Computed values

1. Cs2SiCl5Br [I4mm]: PET-OMat-S+D3(BJ) (machine-learned potential) bulk elastic modulus 13 GPa
2. Y2B2O4SeS [Cm]: SevenNet-l3i5 (machine-learned potential) bulk elastic modulus 52 GPa
3. Te (tellurium) [P3₁21], under 1 GPa pressure: DFT (PBEsol) bulk elastic modulus 44 GPa; vs experiment: Te (P3121) at ambient pressure: bulk modulus 23 GPa (298 K, isothermal)
4. Ba2SrZn2 [P-3m1]: HSE06 hybrid DFT bulk elastic modulus 14 GPa
5. Al4SnO8 [C2/m]: SevenNet-l3i5 (machine-learned potential) bulk elastic modulus 158 GPa
6. Pb7S5SeTe [R3m]: DFT (PBEsol) bulk elastic modulus 57 GPa
7. ScCu₂Ga₄ [R3̄m]: SevenNet-0 (machine-learned potential) (remark: doubtful: it relaxed to a cell whose proportions differ from the given one's by over 8%) bulk elastic modulus 80 GPa
8. IrPdSi [F4̄3m]: DFT (PBEsol) bulk elastic modulus 233 GPa
9. Pd2RhAl3 [P-3m1]: r2SCAN meta-GGA bulk elastic modulus 185 GPa
10. PbLa₂SnO₆ [R3]: MACE-MPA-0 (machine-learned potential) bulk elastic modulus 101 GPa
11. ZrAgAl2 [P4/mmm]: DFT (PBEsol) bulk elastic modulus 115 GPa
12. ordered VMo₀.₂₅W₀.₇₅ [Fmmm]: DFT (PBEsol) bulk elastic modulus 254 GPa